First-principles data

GeSi3O8 (Immm, orthorhombic) (shear strain of +2.25% between the [010] and [100] directions) was studied in GGA-PBE, where its strain energy equals 2.818 meV per atom and its shear stress equals 4.717 GPa.
Within rigid-ion Morse (force field), Ba2SrTi3O9 (Pmm2, orthorhombic) (-0.5% uniaxial strain parallel to [100]) (remark: doubtful) is found to have a strain energy of 0.145 meV per atom and a uniaxial stress σ (positive in tension) of -0.723 GPa.
Within SevenNet-0 (machine-learned potential), SnHfO4 (P-421m, tetragonal) (+3% axial strain along [110] at fixed cross-section) is found to have a strain energy of 12.07 meV per atom and a uniaxial stress σ (positive in tension) of 9.762 GPa.
α-gallium nitride (under biaxial strain of +0.8% in the (10-10) plane) was studied in Tersoff (force field), where its strain energy equals 1.670 meV per atom and its mean in-plane stress σ∥ (positive = tensile) equals 2.940 GPa.
zinc-blende HgSe (F-43m) (+2.4% biaxial strain in the (111) plane) was studied in r2SCAN+rVV10, where its strain energy equals 8.150 meV per atom and its mean in-plane stress σ∥ (positive = tensile) equals 1.906 GPa.
Within Stillinger-Weber (force field), zinc-blende ZnS (F-43m, cubic) (-0.8% uniaxial strain parallel to [001]) is found to have a strain energy of 0.211 meV per atom and a uniaxial stress σ (positive in tension) of -0.427 GPa.
Within PET-OMat-S (machine-learned potential), MnFePtNi5 (P4/mmm, tetragonal) (under biaxial strain of -2% in the (100) plane) is found to have a strain energy of 5.781 meV per atom and a mean in-plane stress σ∥ (positive = tensile) of -4.676 GPa.
α-silicon nitride (P31c, trigonal) (-1% uniaxial strain parallel to [1-100]) was studied in r²SCAN, where its strain energy equals 1.221 meV per atom and its uniaxial stress σ (positive in tension) equals -3.682 GPa.